Cu (space group Fm-3m), solute Ru on the (100) surface, unreconstructed, with the step along [011], on the vicinal (9 -1 1) surface with terraces 11.4 Å wide, one Ru per 7.6 Å of step / PBEsol (remark: not checked against measurements) / energetic preference for the best step site over the best terrace site (positive for accumulation at steps): 0.48 eV / step energy change Δβ per unit length (Ru moved from terrace to step): -64 meV/Å / log10 enrichment factor of the preferred step site over the preferred terrace site from dilute-limit Boltzmann statistics at 25 °C: 8.1 / log10 enrichment factor of the preferred step site over the preferred terrace site from dilute-limit Boltzmann statistics at 200 °C: 5.1 / log10 enrichment factor of the preferred step site over the preferred terrace site from dilute-limit Boltzmann statistics at 400 °C: 3.6
Mo (space group Im-3m), solute In on the (110) surface, unreconstructed, with the step along [1-11], on the vicinal (5 4 -1) surface with terraces 11.5 Å wide, one In per 8.1 Å of step / PBEsol (remark: not checked against measurements) / energetic preference for the best step site over the best terrace site (positive for accumulation at steps): 0.13 eV / step energy change Δβ per unit length (In moved from terrace to step): -16 meV/Å / log10 enrichment factor of the preferred step site over the preferred terrace site from dilute-limit Boltzmann statistics at 25 °C: 2.1 / log10 enrichment factor of the preferred step site over the preferred terrace site from dilute-limit Boltzmann statistics at 200 °C: 1.3 / log10 enrichment factor of the preferred step site over the preferred terrace site from dilute-limit Boltzmann statistics at 400 °C: 0.9